| formula | symmetry | theory | remark | result |
|---|---|---|---|---|
| GdZnGe | P6₃/mmc | r²SCAN+rVV10 | - | maximum on-site magnetic moment 7.11 Bohr magnetons; J_s 0.00 T; unsigned degree of spin polarisation at E_F 0.00 %; energy by which FM order is favored over the best competing order -9 meV per magnetic atom |
| Rb₃FeCl₅ | I422 | r²SCAN+U+rVV10 | the magnetic order is undecided | maximum on-site magnetic moment 3.48 Bohr magnetons; J_s 0.00 T; energy by which FM order is favored over the best competing order 0.0 meV per magnetic atom |
| Ag₁₆CuIn₁₅Te₂₄Se₈ | P1 | r²SCAN+rVV10 | the magnetic order is undecided | maximum on-site magnetic moment 0.10 Bohr magnetons; J_s 0.00 T; unsigned degree of spin polarisation at E_F 5 % |
| Ti₃AuN | Pm-3m | DFT-PBEsol | the magnetic order is undecided | maximum on-site magnetic moment 0.10 Bohr magnetons; J_s 0.08 T; unsigned degree of spin polarisation at E_F 34 %; energy by which FM order is favored over the best competing order 1 meV per magnetic atom |
| Mg₈Al₁₅RuO₃₂ | R-3m | DFT-r2SCAN | the magnetic order is undecided | maximum on-site magnetic moment 0.65 Bohr magnetons; J_s 0.02 T; energy by which FM order is favored over the best competing order 0.0 meV per magnetic atom |
| Zn₂FeInTi₂(PO₄)₆ | R3 | r²SCAN+U | the magnetic order is undecided | maximum on-site magnetic moment 4.01 Bohr magnetons; J_s 0.13 T; energy by which FM order is favored over the best competing order 0.0 meV per magnetic atom |
| Ca₁₆CN₈F₇ | P-1 | DFT-HSE06 | - | maximum on-site magnetic moment 1.87 Bohr magnetons; J_s 0.00 T |
| Ca6AuIn2 | P-62m | DFT-r2SCAN | - | maximum on-site magnetic moment 0.15 Bohr magnetons; J_s 0.07 T; unsigned degree of spin polarisation at E_F 23 % |